First-principles data

DFT-r2SCAN gives BaGaBi2 (space group Cmcm) an Ep,mid/Ep,max of the three principal plasma energies of 0.92, a solar absorptance of a flat surface of 50 %, a T_vis (daylight, 10 nm thick film) of 46 %, a plasmonic FOM (−Re ε/Im ε) at 633 nm of 0.00, a R at 633 nm of 40 % and a polarization contrast in reflectance at 633 nm of 13 points. DFT-r2SCAN gives HfNi2B2 (space group C2/c) an Ep,mid/Ep,max of the three principal plasma energies of 0.76, a solar absorptance of a flat surface of 42 %, a T_vis (daylight, 10 nm thick film) of 25 %, a plasmonic FOM (−Re ε/Im ε) at 633 nm of 0.15, a R at 633 nm of 57 % and a polarization contrast in reflectance at 633 nm of 10 points. DFT-r2SCAN predicts that HfTiIr (space group I4mm) has an Ep,mid/Ep,max of the three principal plasma energies of 1, a solar absorptance of a flat surface of 42 %, a T_vis (daylight, 200 nm thick film) of 0.00 %, a plasmonic FOM (−Re ε/Im ε) at 555 nm of 0.00, a R at 555 nm of 59 % and a polarization contrast in reflectance at 555 nm of 3 points. r²SCAN+rVV10 predicts that MnP-type NiGe has an Ep,mid/Ep,max of the three principal plasma energies of 0.96, a solar absorptance of a flat surface of 44 %, a T_vis (daylight, 10 nm thick film) of 21 %, a plasmonic FOM (−Re ε/Im ε) at 633 nm of 0.00, a R at 633 nm of 56 % and a polarization contrast in reflectance at 633 nm of 12 points. DFT-r2SCAN predicts that TmNi6Ge6 (space group No. 71) has an Ep,mid/Ep,max of the three principal plasma energies of 0.64, a solar absorptance of a flat surface of 45 %, a T_vis (daylight, 200 nm thick film) of 0.00 %, a plasmonic FOM (−Re ε/Im ε) at 555 nm of 0.00, a R at 555 nm of 50 % and a polarization contrast in reflectance at 555 nm of 2 points. DFT-r2SCAN predicts that PuNi3-type YNi3 has an Ep,mid/Ep,max of the three principal plasma energies of 1, a solar absorptance of a flat surface of 36 %, a T_vis (daylight, 200 nm thick film) of 0.00 %, a plasmonic FOM (−Re ε/Im ε) at 555 nm of 0.37, a R at 555 nm of 62 % and a polarization contrast in reflectance at 555 nm of 1 points. DFT-r2SCAN predicts that SrY8Co4 (space group No. 87) has an Ep,mid/Ep,max of the three principal plasma energies of 1, a solar absorptance of a flat surface of 41 %, a T_vis (daylight, 10 nm thick film) of 24 %, a plasmonic FOM (−Re ε/Im ε) at 633 nm of 0.20, a R at 633 nm of 59 % and a polarization contrast in reflectance at 633 nm of 1 points. DFT-r2SCAN predicts that HfRhSn (space group P-62c) has an Ep,mid/Ep,max of the three principal plasma energies of 0.36, a solar absorptance of a flat surface of 48 %, a T_vis (daylight, 200 nm thick film) of 0.00 %, a plasmonic FOM (−Re ε/Im ε) at 555 nm of 0.00, a R at 555 nm of 51 % and a polarization contrast in reflectance at 555 nm of 4 points. DFT-r2SCAN gives Ca9Bi3N2 (space group P-3m1) an Ep,mid/Ep,max of the three principal plasma energies of 1, a solar absorptance of a flat surface of 68 %, a T_vis (daylight, 10 nm thick film) of 70 %, a plasmonic FOM (−Re ε/Im ε) at 633 nm of 0.00, a R at 633 nm of 21 % and a polarization contrast in reflectance at 633 nm of 0 points. DFT-r2SCAN predicts that Zr3AlC (space group Cmcm) has an Ep,mid/Ep,max of the three principal plasma energies of 0.56, a solar absorptance of a flat surface of 50 %, a T_vis (daylight, 10 nm thick film) of 31 %, a plasmonic FOM (−Re ε/Im ε) at 633 nm of 0.00, a R at 633 nm of 47 % and a polarization contrast in reflectance at 633 nm of 8 points. DFT-r2SCAN predicts that Hf3Cu4Si4 (space group No. 71) has an Ep,mid/Ep,max of the three principal plasma energies of 0.83, a solar absorptance of a flat surface of 48 %, a T_vis (daylight, 200 nm thick film) of 0.00 %, a plasmonic FOM (−Re ε/Im ε) at 555 nm of 0.00, a R at 555 nm of 49 % and a polarization contrast in reflectance at 555 nm of 6 points. DFT-r2SCAN gives La2N (space group No. 166) an Ep,mid/Ep,max of the three principal plasma energies of 1, a solar absorptance of a flat surface of 48 %, a T_vis (daylight, 10 nm thick film) of 48 %, a plasmonic FOM (−Re ε/Im ε) at 633 nm of 0.42, a R at 633 nm of 58 % and a polarization contrast in reflectance at 633 nm of 3 points.